[vdW-DF-cx] 2H-WSSe in P6_3mc, two-dimensional structure, 4 layers (remark: doubtful): work function Φ = 3.4 eV
[DFT (PBEsol)] BaIr2P2 in I4/mmm, (101)-oriented surface, 3.8 Å film: work function Φ = 4.6 eV
[r2SCAN meta-GGA] Si5CGe4 in R3m, (11-20)-oriented surface, 5.6 Å film: work function Φ = 4.9 eV
[revPBE] hcp Fe in P6_3/mmc, (10-10)-oriented surface, 8.5 Å film (remark: doubtful): work function Φ = 4.4 eV; vs experiment: Fe (Im-3m): work function 4.63 eV (approximate, photoelectric threshold)
[optB86b-vdW] IrO2 in P4_2/mnm, (100)-oriented surface, 13.5 Å film: work function Φ = 6.3 eV
[DFT-LDA] delta-AuSn, (10-10)-oriented surface, 15.0 Å film: work function Φ = 4.3 eV
[DFT (PBEsol)] Ni2InSb in Pmn2_1, (100)-oriented surface, 3.8 Å film: work function Φ = 4.3 eV
[rVV10] TaSnTe4 in P2/m, two-dimensional structure, 1 layer: work function Φ = 5.2 eV